CrFe2P12 in P21/c by PBE → maximum spin magnetic moment on a single atom 1.760 μ_B
SrFe2Nb2O9 in Aea2 by r2SCAN → maximum spin magnetic moment on a single atom 4.010 μ_B